Calculated properties

ZrTiSi in I4/mmm was studied in DFT (PBEsol), where its single-crystal elastic constant C33 equals 301.2 GPa, its single-crystal elastic constant C44 equals 90.32 GPa and its Poisson's ratio (Voigt–Reuss–Hill average) equals 0.286.